Computed values

detailed balance with unit sticking on r²SCAN+rVV10//rev-vdW-DF2 gives CH2C(OH)CHCO on the (0001) surface of ruthenium (remark: the same calculation in rev-vdW-DF2 missed its lab check on binding energies) a common logarithm of the desorption rate coefficient k_des in s⁻¹ at 200 °C of -22.4, a common logarithm of the desorption rate coefficient k_des in s⁻¹ at 300 °C of -15.0 and a common logarithm of the desorption rate coefficient k_des in s⁻¹ at 400 °C of -9.9. detailed balance with unit sticking on RPBE//rev-vdW-DF2 predicts that CH3C(CH3)NH on the (111) surface of molybdenum (remark: the same calculation in rev-vdW-DF2 missed its lab check on binding energies) has a common logarithm of the desorption rate coefficient k_des in s⁻¹ at 200 °C of 9.3, a common logarithm of the desorption rate coefficient k_des in s⁻¹ at 300 °C of 10.8 and a common logarithm of the desorption rate coefficient k_des in s⁻¹ at 400 °C of 11.8. detailed balance with unit sticking on r²SCAN+rVV10//rev-vdW-DF2 predicts that MoO2Cl adsorbed on the (110) facet of tetragonal-phase MoSi2 terminated by molybdenum and silicon (remark: the same calculation in rev-vdW-DF2 missed its lab check on binding energies) has a common logarithm of the desorption rate coefficient k_des in s⁻¹ at 200 °C of -29.3, a common logarithm of the desorption rate coefficient k_des in s⁻¹ at 300 °C of -21.0 and a common logarithm of the desorption rate coefficient k_des in s⁻¹ at 400 °C of -15.2.